First-principles data

## Hf4ZrC2N3 [C2/m], (100) surface, 4.7 Å film
PET-OMAD-S (machine-learned potential) results
surface energy: 3.15 J m-2

## NO₂Zr₆ [Pnnm], (001)-oriented surface, 14.6 Å film
HSE06 results
remark: doubtful: it includes the strain energy of another functional's geometry
surface energy: 1.83 J m-2